{"formula": "BaZn2Ga6", "sg": "P4/mmm", "case": "H_i^{×} center, simulation box of 36 atoms", "xc": "DFT (PBEsol)", "density of electronic states g(E) within roughly 0.4 eV on either side of the Fermi level [states/eV per atom]": 0.328}
{"formula": "PdNiGe2", "sg": "P21/m", "case": "Ga_Ge center (8-fold site), 25% Ga-doped", "xc": "OFR2", "density of electronic states g(E) within roughly 0.4 eV on either side of the Fermi level [states/eV per atom]": 0.302}
{"formula": "Ga6Al2P3As5", "sg": "Pm", "case": "V_As^{×} center (site 2 of 5), vs. pure elements, 32 atoms/cell", "xc": "AM05", "remark": "doubtful: it includes the strain energy of another functional's geometry", "formation energy E_f [eV]": 3.46}
{"formula": "Ba2Y2LiCuSe6", "sg": "Pm", "xc": "DFT (PBEsol)", "formation energy per atom [eV/atom]": -1.72}